First-principles data

crystal & symmetry & case & functional & remark & result \\
\hline
Pd$_9$GaSn$_2$ & I4mm & $\mathrm{Ga_{Sn}}^{0}$ center (site 2 of 2), cell size N$_{atoms}$ = 24 & DFT-r2SCAN & - & mean outward shift of the defect site's first shell of neighbours -0.032 Å; largest shift of a host atom 0.052 Å \\
Pd$_8$PtTe$_6$ & Cm & near configuration & HISS & doubtful: it includes the strain energy of another functional's geometry & interaction energy of the pair (negative for attraction) 0.127 eV \\